Simulation summary

Q: What does r2SCAN+rVV10 give for SnBSe3 (P1)?
A: The Bader partial charge averaged over Sn sites is 0.91 e, the Bader partial charge averaged over B sites is 0.79 e and the Bader partial charge averaged over Se sites is -0.56 e.

Task: estimate the r2SCAN+rVV10 result for HgBeTe2 (Pna21).
Answer: Bader partial charge averaged over Hg sites 0.17 e, Bader partial charge averaged over Be sites 1.55 e and Bader partial charge averaged over Te sites -0.86 e